{"formula": "K2LuAgI6", "sg": "Fm-3m", "xc": "r²SCAN", "conduction-band effective mass [m_0]": 0.27}